Calculated properties

Q: What does rev-vdW-DF2 give for adsorbed AlI$_3$ on an Al$_3$Sc(111) surface terminated by aluminum and scandium and already carrying 2.5 acetylacetonate ligands per square nanometer (2.03 nm² cell, acac: acetylacetonate) (remark: the layer rearranges into a higher form than its reference, and a lower one may exist; an adsorbed state may be short-lived)?
A: The net Bader charge on the adsorbate is -0.91 e, the work function change on adsorption is 0.20 eV and the highest harmonic wavenumber of the adsorbate is 309 cm-1.